Calculated properties

transition-state theory with Eckart tunneling on ωB97M-V//ωB97X-D3(BJ) predicts that the gas-phase protolysis NbH3Cp2 + CH3OH → NbH3(CH3O)Cp + CpH (remark: this method missed its lab check on rates) has a log10 of the rate constant in cm³ molecule⁻¹ s⁻¹ (100 °C, high-pressure limit) of -34.8, a log10 of the rate constant in cm³ molecule⁻¹ s⁻¹ (200 °C, high-pressure limit) of -30.4, a log10 of the rate constant in cm³ molecule⁻¹ s⁻¹ (300 °C, high-pressure limit) of -27.4 and a log10 of the rate constant in cm³ molecule⁻¹ s⁻¹ (400 °C, high-pressure limit) of -25.4. transition-state theory with Eckart tunneling on r2SCAN-D4//ωB97X-D3(BJ) gives the gas-phase protolysis TaHCp2(OH)2 + H2O → TaCp2(OH)3 + H2 (remark: the same calculation in ωB97M-V missed its lab check on rates) a log10 of the rate constant in cm³ molecule⁻¹ s⁻¹ (100 °C, high-pressure limit) of -20.2, a log10 of the rate constant in cm³ molecule⁻¹ s⁻¹ (200 °C, high-pressure limit) of -18.8, a log10 of the rate constant in cm³ molecule⁻¹ s⁻¹ (300 °C, high-pressure limit) of -17.8 and a log10 of the rate constant in cm³ molecule⁻¹ s⁻¹ (400 °C, high-pressure limit) of -17.1. transition-state theory with Eckart tunneling on PBE0-D3(BJ)//ωB97X-D3(BJ) gives the reaction of MoCl2I2 with HI to form MoClI3 and HCl in the gas phase (remark: the same calculation in ωB97M-V missed its lab check on rates; part of the path wasn't followed, so the barrier may be higher) a log10 of the rate constant in cm³ molecule⁻¹ s⁻¹ (100 °C, high-pressure limit) of -18.0, a log10 of the rate constant in cm³ molecule⁻¹ s⁻¹ (200 °C, high-pressure limit) of -17.0, a log10 of the rate constant in cm³ molecule⁻¹ s⁻¹ (300 °C, high-pressure limit) of -16.4 and a log10 of the rate constant in cm³ molecule⁻¹ s⁻¹ (400 °C, high-pressure limit) of -15.9. transition-state theory with Eckart tunneling on PW6B95-D3(BJ)//ωB97X-D3(BJ) gives the formation of Al(CH2)(CH3)Cl and HBr from Al(CH3)2Cl and a free Br atom via gas-phase abstraction (remark: the pair may be trapped as a complex) a log10 of the rate constant in cm³ molecule⁻¹ s⁻¹ (100 °C, high-pressure limit) of -16.4, a log10 of the rate constant in cm³ molecule⁻¹ s⁻¹ (200 °C, high-pressure limit) of -15.3, a log10 of the rate constant in cm³ molecule⁻¹ s⁻¹ (300 °C, high-pressure limit) of -14.6 and a log10 of the rate constant in cm³ molecule⁻¹ s⁻¹ (400 °C, high-pressure limit) of -14.0. transition-state theory with Eckart tunneling on PW6B95-D3(BJ)//ωB97X-D3(BJ) gives the vapor-phase conversion of IrCl3 into IrH(CH3O)Cl3 via CH3OH oxidative addition (remark: the same calculation in ωB97M-V missed its lab check on rates; may be far slower at low pressure; the pair may be trapped as a complex; strong spin-orbit coupling is left out) a log10 of the rate constant in cm³ molecule⁻¹ s⁻¹ (100 °C, high-pressure limit) of -21.3, a log10 of the rate constant in cm³ molecule⁻¹ s⁻¹ (200 °C, high-pressure limit) of -19.9, a log10 of the rate constant in cm³ molecule⁻¹ s⁻¹ (300 °C, high-pressure limit) of -18.9 and a log10 of the rate constant in cm³ molecule⁻¹ s⁻¹ (400 °C, high-pressure limit) of -18.2. transition-state theory with Eckart tunneling on CCSD(T)//ωB97X-D3(BJ) predicts that the formation of In(CH2)(CH3)2 and HF from In(CH3)3 and a free F atom via gas-phase abstraction (remark: this method's rates of abstraction were about tenfold off measurements; in ωB97M-V at 300 °C it's limited by collisions, so only an upper bound; overstated, as the saddle lies below the reactants; the pair may be trapped as a complex; its basis overbinds saddles with such heavy atoms, so the barrier is probably too low) has a log10 of the rate constant in cm³ molecule⁻¹ s⁻¹ (100 °C, high-pressure limit) of -9.3, a log10 of the rate constant in cm³ molecule⁻¹ s⁻¹ (200 °C, high-pressure limit) of -9.2, a log10 of the rate constant in cm³ molecule⁻¹ s⁻¹ (300 °C, high-pressure limit) of -9.2 and a log10 of the rate constant in cm³ molecule⁻¹ s⁻¹ (400 °C, high-pressure limit) of -9.1. transition-state theory with Eckart tunneling on PBE0-D3(BJ)//ωB97X-D3(BJ) gives the reaction of SiH3N(CH3)2 with HBr to form SiH2BrN(CH3)2 and H2 in the gas phase (remark: the same calculation in ωB97M-V missed its lab check on rates) a log10 of the rate constant in cm³ molecule⁻¹ s⁻¹ (100 °C, high-pressure limit) of -25.9, a log10 of the rate constant in cm³ molecule⁻¹ s⁻¹ (200 °C, high-pressure limit) of -23.3, a log10 of the rate constant in cm³ molecule⁻¹ s⁻¹ (300 °C, high-pressure limit) of -21.5 and a log10 of the rate constant in cm³ molecule⁻¹ s⁻¹ (400 °C, high-pressure limit) of -20.3. transition-state theory with Eckart tunneling on r2SCAN-D4//ωB97X-D3(BJ) gives the gas-phase addition Mo((CH3)3CN)2(N(CH3)2)2 + SiH4 → MoH(SiH3NC(CH3)3)((CH3)3CN)(N(CH3)2)2 (remark: not checked against measurements; part of the path wasn't followed, so the barrier may be higher; may be far slower at low pressure) a log10 of the rate constant in cm³ molecule⁻¹ s⁻¹ (100 °C, high-pressure limit) of -25.9, a log10 of the rate constant in cm³ molecule⁻¹ s⁻¹ (200 °C, high-pressure limit) of -23.6, a log10 of the rate constant in cm³ molecule⁻¹ s⁻¹ (300 °C, high-pressure limit) of -22.1 and a log10 of the rate constant in cm³ molecule⁻¹ s⁻¹ (400 °C, high-pressure limit) of -21.0. transition-state theory with Eckart tunneling on ωB97M-V//ωB97X-D3(BJ) predicts that the gas-phase abstraction Rh(EtCp)(cod) + OH → Rh(cyclo[C(CHCH3)CHCHCHCH])(cod) + H2O (cod: 1,5-cyclooctadiene) (remark: not checked against measurements; overstated, as the saddle lies below the reactants) has a log10 of the rate constant in cm³ molecule⁻¹ s⁻¹ (100 °C, high-pressure limit) of -10.2, a log10 of the rate constant in cm³ molecule⁻¹ s⁻¹ (200 °C, high-pressure limit) of -10.7, a log10 of the rate constant in cm³ molecule⁻¹ s⁻¹ (300 °C, high-pressure limit) of -11.1 and a log10 of the rate constant in cm³ molecule⁻¹ s⁻¹ (400 °C, high-pressure limit) of -11.3. transition-state theory with Eckart tunneling on r2SCAN-D4//ωB97X-D3(BJ) predicts that the gas-phase reaction Ru(C2H5)Cp(CO)2 + cyclo[OSiH2OSiH2OSiH2OSiH2] → Ru(OSiH2OSiH2OSiH2OSiH2CH2CH3)Cp(CO)2 (second reactant: a molecular model of a siloxane ring of four Si; surface modeled: silica) (remark: not checked against measurements) has a log10 of the rate constant in cm³ molecule⁻¹ s⁻¹ (100 °C, high-pressure limit) of -49.8, a log10 of the rate constant in cm³ molecule⁻¹ s⁻¹ (200 °C, high-pressure limit) of -42.9, a log10 of the rate constant in cm³ molecule⁻¹ s⁻¹ (300 °C, high-pressure limit) of -38.3 and a log10 of the rate constant in cm³ molecule⁻¹ s⁻¹ (400 °C, high-pressure limit) of -35.0. transition-state theory with Eckart tunneling on PW6B95-D3(BJ)//ωB97X-D3(BJ) gives the gas-phase protolysis Pt(CH3)2(cod) + HBr → Pt(CH3)(cod)Br + CH4 (cod: 1,5-cyclooctadiene) (remark: the same calculation in ωB97M-V missed its lab check on rates) a log10 of the rate constant in cm³ molecule⁻¹ s⁻¹ (100 °C, high-pressure limit) of -17.6, a log10 of the rate constant in cm³ molecule⁻¹ s⁻¹ (200 °C, high-pressure limit) of -16.8, a log10 of the rate constant in cm³ molecule⁻¹ s⁻¹ (300 °C, high-pressure limit) of -16.3 and a log10 of the rate constant in cm³ molecule⁻¹ s⁻¹ (400 °C, high-pressure limit) of -15.9. transition-state theory with Eckart tunneling on r2SCAN-D4//ωB97X-D3(BJ) predicts that the homogeneous gas-phase silylation step Ga(CH3)3 + Si2Cl6 → Ga(SiCl3)(CH3)2 + SiCl3CH3 (remark: not checked against measurements) has a log10 of the rate constant in cm³ molecule⁻¹ s⁻¹ (100 °C, high-pressure limit) of -31.2, a log10 of the rate constant in cm³ molecule⁻¹ s⁻¹ (200 °C, high-pressure limit) of -27.9, a log10 of the rate constant in cm³ molecule⁻¹ s⁻¹ (300 °C, high-pressure limit) of -25.7 and a log10 of the rate constant in cm³ molecule⁻¹ s⁻¹ (400 °C, high-pressure limit) of -24.1.